DFT results

formula, space group, system, theory, remark, result
LiLaRu2O6, "P4/mmm, No. 123", -, SevenNet-l3i5 (machine-learned potential), -, elastic constant C44 13.96 GPa; Poisson's ratio (Hill average) 0.415; longitudinal speed of sound in a polycrystal 5.903 km/s; transverse speed of sound in a polycrystal 2.254 km/s; elastic Debye temperature 329.6 K
ordered InSe0.25S0.75, "P-3m1, No. 164", -, r²SCAN+D3(BJ), -, mean electron effective mass 0.17 electron masses
Tl2CdSe2O6, "R-3m, No. 166", with the lattice vectors of K2CdSe2O6, revTPSS, doubtful, mean electron effective mass 0.67 electron masses
RhCo3, "Cmmm, No. 65", -, DFT-LDA, -, net magnetic moment 1.37 μB per atom
TaAl, "P4/mmm, No. 123", -, SCAN, -, density of states within about 0.2 eV of the Fermi level 0.338 states/eV per atom; mean Fermi velocity 6.077 10⁵ m/s
ordered CoNiGe0.5Si1.5, "Pm, No. 6", -, DFT (PBEsol), -, density of states within about 0.2 eV of the Fermi level 0.380 states/eV per atom
Mg2SbBr, "P-6m2, No. 187", -, PET-OMat-S (machine-learned potential), -, bulk modulus 33 GPa
Li2Be2AsSb, P-6m2, -, DFT (PBEsol), -, formation energy -0.26 eV per atom
LiTi2N3, "Cmcm, No. 63", -, PET-OMAD-S (machine-learned potential), without LO-TO splitting, highest zone-center phonon frequency 795 cm⁻¹
ordered Sn0.25Si0.75O2, "R3m, No. 160", P = 1.5 GPa, HSE06@PBE, -, calculated band gap 5.02 eV
SnSi2O6, C2/c, -, r2SCAN meta-GGA, -, volume 12.2 Å³ per atom
Ga3PAsSb, "P3m1, No. 156", -, PET-OMat-S (machine-learned potential), -, formation energy -0.24 eV per atom
Ca2WTeO8, I-4, -3% biaxial strain in the (100) plane, HSE06@PBE, -, calculated band gap 4.66 eV
vacancy-ordered double perovskite Rb2PdI6, -, -, PET-OMat-S (machine-learned potential), -, shear modulus (Hill average) 4.16 GPa; Young's modulus (Hill average) 10.81 GPa; elastic constant C11 12.78 GPa; elastic constant C12 7.18 GPa; elastic constant C44 5.42 GPa; Poisson's ratio (Hill average) 0.301
LiInCl4, "R-3m, No. 166", P = 4 GPa, DFT (PBEsol), -, lowest optical phonon at the zone centre (negative if imaginary) -68.49 cm⁻¹
ordered Al0.5In0.5N, "Cm, No. 8", (001) in-plane biaxial strain of +1.5%, r2SCAN meta-GGA, -, hole mass (harmonic mean over directions) 0.444 m_e